Simulation summary

| Compound | Symmetry | Theory | Result |
|---|---|---|---|
| Ca3Cu3(AsO4)4 | C2, no. 5 | HSE06 | calculated least direct gap 3.92 eV |
| Ca3NiCl8 | R-3m, no. 166 | HSE06 | calculated least direct gap 4.53 eV |
| Gd(TeO3)Br | Pnma | HSE06 | calculated least direct gap 4.97 eV; calculated band gap with spin-orbit coupling 4.87 eV |
| RbSrSb | Pnma, no. 62 | HSE06 | calculated least direct gap 2.01 eV; calculated band gap with spin-orbit coupling 1.92 eV; calculated least direct gap with spin-orbit coupling 1.92 eV |
| BaBPO5 | P3_221, no. 154 | HSE06 | calculated least direct gap 7.53 eV; calculated band gap with spin-orbit coupling 7.53 eV |
| CsAmTe2 | R-3m, no. 166 | HSE06 | calculated least direct gap 0.99 eV |
| C8H12O4 | P-1, no. 2 | HSE06 | calculated least direct gap 6.16 eV; calculated band gap with spin-orbit coupling 6.16 eV |
| C18H12F4MnN2O6 | P-1, no. 2 | HSE06 | calculated least direct gap 2.87 eV |
| C2H6AlF4N5 | Fdd2, no. 43 | r2SCAN+rVV10 | calculated least direct gap 4.80 eV |
| Rb6Pd3Br4Cl8 | Amm2, no. 38 | HSE06 | calculated least direct gap 2.76 eV; calculated band gap with spin-orbit coupling 2.71 eV |
| Rb2GeSi3O9 | P6_3/m, no. 176 | HSE06 | calculated least direct gap 6.63 eV; calculated band gap with spin-orbit coupling 6.27 eV |
| CsBaAsSe4 | P21/m | HSE06 | calculated least direct gap 1.79 eV; calculated band gap with spin-orbit coupling 1.79 eV |
| C26H31N3O6 | P1, no. 1 | r2SCAN+rVV10 | calculated least direct gap 3.10 eV |
| C10H6CdN10O6 | C2/c, no. 15 | HSE06 | calculated least direct gap 2.91 eV; calculated band gap with spin-orbit coupling 2.91 eV |
| K2ZnSn | Cmcm, no. 63 | HSE06 | calculated least direct gap 0.96 eV; calculated band gap with spin-orbit coupling 0.60 eV; calculated least direct gap with spin-orbit coupling 0.96 eV |
| NiBrCl2 | P-1 | HSE06 | calculated least direct gap 2.31 eV |
| RbNaTiS3 | Cmcm, no. 63 | HSE06 | calculated least direct gap 2.37 eV; calculated band gap with spin-orbit coupling 2.27 eV |
| C18H14N2O3 | P-1 | HSE06 | calculated least direct gap 3.48 eV; calculated band gap with spin-orbit coupling 3.47 eV |
| KAgSe | P6_3/mmc, no. 194 | r2SCAN+rVV10 | calculated least direct gap 0.58 eV |
| Ca2LaRuO6 | Pc, no. 7 | HSE06 | calculated least direct gap 2.89 eV |
| Rb2Te5 | C2/m | r2SCAN+rVV10 | calculated least direct gap 0.71 eV; calculated band gap with spin-orbit coupling 0.43 eV |
| BaCa2MnCl8 | P2/m, no. 10 | r2SCAN+U+rVV10 | calculated least direct gap 4.77 eV |
| GdCoH6 | R-3m, no. 166 | r2SCAN | calculated least direct gap 2.29 eV |
| MgSe2O6F2 | P-3, no. 147 | r2SCAN+rVV10 | calculated least direct gap 4.68 eV |